DFT results

hybrid DFT (HSE06) gives Pca2₁ HfO2 with La on 6.25% and V on 6.25% of the cation sites (cell and ions relaxed to zero stress, single Hf28La2V2O64 SQS cell) (remark: linear only in small fields) a tr(ε^S)/3 (static, relative) of 28.6, a static k value along the long a-axis at fixed strain of 24.7, an ε22(0), electronic plus ionic, at fixed strain of 28.6 and a clamped static relative permittivity along the polar axis c of 32.5.